DFT results

F18GeSn2Sr3 in Immm, orthorhombic / WC / average electron effective mass 0.84 m_e
In4NP3 in Pmm2, orthorhombic, Si_N, sublattice concentration 1/4 / DFT-HSE06 / calculated energy gap between occupied and unoccupied states 0.000 eV
Pd3S2(10-11) surface in R32, rhombohedral, 13.1 Å thick / DFT-r2SCAN / electronic density of states near the Fermi level (within about 0.2 eV) 0.415 states/eV per atom
ClI2Zr in Amm2, orthorhombic, F_Cl, doped with 12.5% fluorine / r2SCAN+D3(BJ) / lattice parameter a 6.367 Å / b lattice parameter 12.42 Å / c 7.355 Å / avg. dopant–NN distance (2 neighbors) 2.151 Å / volumetric strain based on volume per atom 0.354 %
Cd5MgSeTe5 in Pm, monoclinic / DFT-HSE06 / calculated maximum bandgap in the neighbourhood of the Fermi energy 1.600 eV / calculated energy gap between occupied and unoccupied states 1.600 eV
Au4NiZn3(110) surface in P4/mmm, tetragonal, 6.6 Å thick / DFT-PBEsol / surface energy per unit area 1.1 J/m^2
Fe3GaSi2 in P6/mmm, hexagonal / DFT-PBEsol / magnetization M 0.7 Bohr magnetons per atom
Al8Ni in I4/mmm, tetragonal, Sn_Al (next to 11 Al and 1 Ni), sublattice concentration 1/24 / WC / electronic density of states near the Fermi level (within about 0.4 eV) 0.396 states/eV per atom
Ag9Al16Cu9In2 in Cm, monoclinic, dopants far apart / DFT-r2SCAN / electronic density of states near the Fermi level (within about 0.4 eV) 0.283 states/eV per atom / pair interaction energy (negative = attractive) -0.146 eV
In3Ga4AlN8 in R3m, Pb substituting for In (site 2 of 3), 1 in 9 / PET-OMat-S+D3(BJ) (machine-learned potential) / substitution energy 2.0 eV
B2Ti2W(100) surface in P4/mbm, tetragonal, 12.0 Å thick / TM / electronic density of states near the Fermi level (within about 0.2 eV) 0.560 states/eV per atom
AlAs2In2N in P3m1, trigonal / PET-MAD-S 1.6 (machine-learned potential) / formation enthalpy -0.2 eV atom⁻¹
beta1-AlCu3, Zr_Cu (next to 8 Cu), sublattice concentration 1/24 / DFT-r2SCAN / electronic density of states near the Fermi level (within about 0.4 eV) 0.371 states/eV per atom
CoPt in P-3m1 / MACE-MPA-0 (machine-learned potential) / isotropic shear modulus μ (Hill approximation) 55.49 GPa / Young's modulus (Voigt–Reuss–Hill average) 153.6 GPa / elastic constant C11 387.3 GPa / elastic constant C12 173.5 GPa / elastic constant C13 144.8 GPa / elastic constant C33 310.9 GPa; vs experiment: CoPt (phase not stated): Young's modulus = 196.13 GPa (tempered after quenching, partly ordered)
Ge3RuV12 in Pmmm, orthorhombic, neutral Vac_V (site 3 of 5), 32-atom simulation cell / HSE12 / electronic density of states near the Fermi level (within about 0.4 eV) 0.551 states/eV per atom
GeI3Tl in Pnma, orthorhombic, neutral V_Tl, 40-atom simulation cell / DFT-r2SCAN / calculated maximum bandgap in the neighbourhood of the Fermi energy 2.172 eV / calculated energy gap between occupied and unoccupied states 0.000 eV
MoTa2Ti(010) surface in Immm, orthorhombic, 6.9 Å thick / LDA (VWN) (remark: doubtful: it includes the strain energy of another functional's geometry) / surface energy per unit area 2.6 J/m^2
AlO6ScY2 in R-3, rhombohedral, Pb_Sc, sublattice concentration 1/4 / DFT-r2SCAN / substitution energy 9.1 eV
In2Al3N5 in C2, (100) surface, 14.6 Å film / HISS / calculated Eg 2.0 eV
CaIn2(11-20) surface in P6_3/mmc, hexagonal, 9.7 Å thick / DFT-r2SCAN / E_vac − EF 4.0 eV
Hg5Zn3Te8 in P1, Al substituting for Zn (site 2 of 3), 1 in 6 / DFT-r2SCAN / substitution energy 0.7 eV
Ca2PtRh3 in R-3m, rhombohedral, Ni_Rh, sublattice concentration 1/12 / DFT-PBEsol / substitution energy 0.1 eV
ordered Sc5Sb1.5As1.5 in P-62m, hexagonal, Sn_As, sublattice concentration 1/6 / DFT-r2SCAN / substitution energy 1.1 eV
AgCa4Pd in P4/mcc, tetragonal, Ni_Pd, sublattice concentration 1/4 / HSEsol / electronic density of states near the Fermi level (within about 0.4 eV) 0.566 states/eV per atom
A15 AuTi3, Mo_Au, sublattice concentration 1/8 / DFT-r2SCAN / lattice parameter a 5.087 Å / avg. dopant–NN distance (12 neighbors) 2.814 Å / volumetric strain based on volume per atom 0.154 %
Mg2SnTi in P4/mmm, tetragonal, Cd_Mg, sublattice concentration 1/16 / DFT-PBEsol / electronic density of states near the Fermi level (within about 0.4 eV) 0.648 states/eV per atom
AuBr2Se6 in P-1, triclinic, neutral Se_Br, 27-atom cell, μi = μi(pure element) / SevenNet-0 (machine-learned potential) (remark: doubtful: it includes the strain energy of another functional's geometry) / defect formation energy 0.6 eV
FeMgP2Ru in I-4m2, tetragonal / DFT (LDA) / electronic density of states near the Fermi level (within about 0.4 eV) 0.543 states/eV per atom
Ti4GeC2Bi in P-6m2, neutral Ti-on-Bi antisite, 32-atom cell / DFT-HSE06 / electronic density of states near the Fermi level (within about 0.4 eV) 0.430 states/eV per atom
Mg5Sn2 in Ibam, (110) surface, 13.1 Å film / r2SCAN+rVV10 / calculated Eg 0.0 eV
C2MoV(10-10) surface in P-3m1, trigonal, 12.4 Å thick / DFT-r2SCAN / average distance from each atom to its closest neighbor 2.087 Å / height difference between the highest and lowest nuclei in the film 11.19 Å / minimum interatomic distance 1.984 Å
AsBi2La4N2 in C2/m, monoclinic / PET-OMat-S (machine-learned potential) / lowest ω_opt(Γ) (< 0 if imaginary) 31.33 cm⁻¹